Crystal  System  Functional  Theoretical energy band gap [eV]
RuRh3  (100) film, about 8 Å thick, with iron in place of the outermost ruthenium  AM05  0.0